Computed values

Formula  Symmetry  Case  Theory  Length of the defect's N-O bond [Å]  net μ_spin [μ_B]
HfO2  Pca21  La on Hf's site next to N on O's site, charge +1, at a 3-fold site of O, C1 symmetry  DFT-r2SCAN  1.394  1